Calculated properties

| crystal | system | theory | remark | result |
|---|---|---|---|---|
| bare Cu(111) surface | inhibitor layer of 1,2-ethanedithiol (bound by ethanedithiol → C2H5S2* + ½ H2), 1.48 nm² surface unit cell | rev-vdW-DF2//r2SCAN+rVV10 | r2SCAN+rVV10 missed its lab check on layers' densities and losses | reaction energy per additional molecule on increasing the coverage from 0 to 0.7 nm⁻² -1.48 eV; reaction energy per additional molecule on increasing the coverage from 0.7 to 1.3 nm⁻² -1.45 eV; reaction energy per additional molecule on increasing the coverage from 1.3 to 2 nm⁻² -1.44 eV; reaction energy per additional molecule on increasing the coverage from 2 to 2.7 nm⁻² -1.42 eV; reaction energy per additional molecule on increasing the coverage from 2.7 to 3.4 nm⁻² -1.32 eV; reaction energy per additional molecule on increasing the coverage from 3.4 to 4 nm⁻² -0.99 eV |
| bare W(110) | inhibitor layer of butyltrihydroxysilane (bound by Si(nBu)(OH)3 → SiC4H11O3* + ½ H2), 1.48 nm² cell | optB88-vdW//r2SCAN+rVV10 | r2SCAN+rVV10 missed its lab check on layers' densities and losses | reaction energy per additional molecule on increasing the coverage from 0 to 0.7 nm⁻² -2.44 eV; reaction energy per additional molecule on increasing the coverage from 0.7 to 1.3 nm⁻² -2.65 eV; reaction energy per additional molecule on increasing the coverage from 1.3 to 2 nm⁻² -2.69 eV; reaction energy per additional molecule on increasing the coverage from 2 to 2.7 nm⁻² -2.72 eV; reaction energy per additional molecule on increasing the coverage from 2.7 to 3.4 nm⁻² -2.91 eV; reaction energy per additional molecule on increasing the coverage from 3.4 to 4 nm⁻² -3.26 eV |
| bare monoclinic HfO2(-111) | ordered monolayer of the alcohol C12H26O (R-OH → RO* + H*, R = dodecyl, H* on a surface anion) | optB88-vdW on rev-vdW-DF2 geometries | not checked against measurements; a small difference, which magnifies errors; at one density or more, protons moved, so the layer isn't quite the equation's product | reaction energy per additional molecule as coverage goes from 2.29 to 4.58 nm⁻² (negative if favourable) -2.6 eV |
| pristine Co(0001) | ordered monolayer of the carboxylic acid C12H24O2 (R-COOH → RCOO* + ½ H2, R = undecyl) | rev-vdW-DF2 | not checked against measurements; a small difference, which magnifies errors | reaction energy per additional molecule as coverage goes from 3.81 to 4.76 nm⁻² (negative if favourable) -2.0 eV; reaction energy per additional molecule as coverage goes from 4.76 to 5.44 nm⁻² (negative if favourable) -1.4 eV |
| bare Pt(111) surface | inhibitor layer of pyridine (bound by pyridine → C5H4N* + ½ H2), 1.67 nm² surface unit cell | RPBE//r2SCAN+rVV10 | r2SCAN+rVV10 missed its lab check on layers' densities and losses | reaction energy per additional molecule on increasing the coverage from 0 to 0.6 nm⁻² -0.37 eV; reaction energy per additional molecule on increasing the coverage from 0.6 to 1.2 nm⁻² -0.18 eV; reaction energy per additional molecule on increasing the coverage from 1.2 to 1.8 nm⁻² -0.06 eV; reaction energy per additional molecule on increasing the coverage from 1.8 to 2.4 nm⁻² 0.17 eV; reaction energy per additional molecule on increasing the coverage from 2.4 to 3 nm⁻² 0.35 eV; reaction energy per additional molecule on increasing the coverage from 3 to 3.6 nm⁻² 0.63 eV |
| Cu2O(100) surface bearing 5.6 bridging OH groups per nm², representing the native oxide of copper | inhibitor layer of (dimethylamino)trimethylsilane (bound by SiMe3(NMe2) + H* → SiC3H9* + C2H7N), 1.43 nm² surface unit cell | optB88-vdW//r2SCAN+rVV10 | r2SCAN+rVV10 missed its lab check on layers' densities and losses | reaction energy per additional molecule on increasing the coverage from 0 to 0.7 nm⁻² -1.04 eV; reaction energy per additional molecule on increasing the coverage from 0.7 to 1.4 nm⁻² -1.09 eV; reaction energy per additional molecule on increasing the coverage from 1.4 to 2.1 nm⁻² -0.93 eV; reaction energy per additional molecule on increasing the coverage from 2.1 to 2.8 nm⁻² -0.87 eV; reaction energy per additional molecule on increasing the coverage from 2.8 to 3.5 nm⁻² 1.07 eV |
| pristine Ru(0001) | ordered monolayer of the phosphonic acid C8H19O3P (R-PO(OH)2 → RPO3H* + ½ H2, R = octyl) | r2SCAN+rVV10 on rev-vdW-DF2 geometries | not checked against measurements; a small difference, which magnifies errors | reaction energy per additional molecule as coverage goes from 3.17 to 3.97 nm⁻² (negative if favourable) -3.2 eV; reaction energy per additional molecule as coverage goes from 3.97 to 4.54 nm⁻² (negative if favourable) -3.6 eV |
| a-SiO2 (4.1 OH/nm²) | inhibitor layer of 1,2,4-triazole (bound by triazole + OH* → C2H2N3* + H2O), 1.45 nm² surface unit cell | rev-vdW-DF2//r2SCAN+rVV10 | r2SCAN+rVV10 missed its lab check on layers' densities and losses; one patch of a glass that a learned potential made; the full layer is unfavourable at 200 °C and 100 Pa; the slab has a lower form; this layer may not form | reaction energy per additional molecule on increasing the coverage from 2.8 to 3.4 nm⁻² 0.73 eV; reaction energy per additional molecule on increasing the coverage from 3.4 to 4.1 nm⁻² 1.52 eV |
| bare Mo(110) | inhibitor layer of CF3C2H4SH (bound by CF3C2H4SH → C3H4SF3* + ½ H2), 1.54 nm² cell | RPBE//r2SCAN+rVV10 | r2SCAN+rVV10 missed its lab check on layers' densities and losses; its electronic state is in doubt | reaction energy per additional molecule on increasing the coverage from 3.9 to 4.6 nm⁻² -0.81 eV; reaction energy per additional molecule on increasing the coverage from 4.6 to 5.2 nm⁻² 0.36 eV; reaction energy per additional molecule on increasing the coverage from 5.2 to 5.9 nm⁻² 0.75 eV; reaction energy per additional molecule on increasing the coverage from 5.9 to 6.5 nm⁻² 5.45 eV |
| OH-terminated wurtzite ZnO(0001) with a bridging hydroxyl density of 5.6 nm⁻² | inhibitor layer of butanethiol (bound by BuSH + OH* → C4H9S* + H2O), 1.44 nm² surface unit cell | optB88-vdW//r2SCAN+rVV10 | r2SCAN+rVV10 missed its lab check on layers' densities and losses | reaction energy per additional molecule on increasing the coverage from 4.2 to 4.9 nm⁻² -1.21 eV; reaction energy per additional molecule on increasing the coverage from 4.9 to 5.5 nm⁻² -1.02 eV |
| amorphous WO3 with 4.1 OH/nm² (model of the native oxide on W) | inhibitor layer of ethanol (bound by EtOH + OH* → C2H5O* + H2O), 1.46 nm² surface unit cell | optB88-vdW//r2SCAN+rVV10 | r2SCAN+rVV10 missed its lab check on layers' densities and losses; another form might fill its gaps; one patch of a glass that a learned potential made; this layer may not form | reaction energy per additional molecule on increasing the coverage from 2.7 to 3.4 nm⁻² -0.05 eV; reaction energy per additional molecule on increasing the coverage from 3.4 to 4.1 nm⁻² 0.12 eV |
| TiN(100) (clean surface) | inhibitor layer of HCOOH (bound by HCOOH → CHO2* + ½ H2), 1.78 nm² surface unit cell | r2SCAN+rVV10 | this method missed its lab check on layers' densities and losses; its electronic state is in doubt | reaction energy per additional molecule on increasing the coverage from 3.9 to 4.5 nm⁻² -2.49 eV; reaction energy per additional molecule on increasing the coverage from 4.5 to 5 nm⁻² -2.46 eV; reaction energy per additional molecule on increasing the coverage from 5 to 5.6 nm⁻² -2.37 eV; reaction energy per additional molecule on increasing the coverage from 5.6 to 6.2 nm⁻² -0.15 eV |
| TiC(100) (clean surface) | inhibitor layer of butanethiol (bound by BuSH → C4H9S* + H*), 1.21 nm² surface unit cell | r2SCAN+rVV10 | this method missed its lab check on layers' densities and losses | reaction energy per additional molecule on increasing the coverage from 0 to 0.8 nm⁻² -1.64 eV; reaction energy per additional molecule on increasing the coverage from 0.8 to 1.6 nm⁻² -1.53 eV; reaction energy per additional molecule on increasing the coverage from 1.6 to 2.5 nm⁻² -1.19 eV; reaction energy per additional molecule on increasing the coverage from 2.5 to 3.3 nm⁻² -0.76 eV |
| (0001)-oriented α-Al2O3 with a hydroxylated surface (15.3 bridging OH sites/nm²) | ordered monolayer of the silanetriol C2H8O3Si (O-H* + R-Si(OH)3 → O-Si(OH)2R* + H2O, R = ethyl) | optB88-vdW on rev-vdW-DF2 geometries | not checked against measurements; the silanes aren't cross-linked; a small difference, which magnifies errors | reaction energy per additional molecule as coverage goes from 3.41 to 5.11 nm⁻² (negative if favourable) 0.9 eV |
| β-Si3N4(0001) (6.0 OH/nm², 6.0 NH/nm²) | ordered monolayer of the silanetriol C6H8O3Si (O-H* + R-Si(OH)3 → O-Si(OH)2R* + H2O, R = phenyl) | optB88-vdW on rev-vdW-DF2 geometries | not checked against measurements; the silanes aren't cross-linked; a small difference, which magnifies errors | reaction energy per additional molecule as coverage goes from 2.00 to 4.00 nm⁻² (negative if favourable) -0.8 eV |
| bare monoclinic ZrO2(-111) | ordered monolayer of the phosphonic acid C6H7O3P (R-PO(OH)2 → RPO3H* + H*, R = phenyl, H* on a surface anion) | BEEF-vdW on rev-vdW-DF2 geometries | not checked against measurements; a small difference, which magnifies errors; at one density or more, protons moved, so the layer isn't quite the equation's product | reaction energy per additional molecule as coverage goes from 2.25 to 4.51 nm⁻² (negative if favourable) -1.2 eV |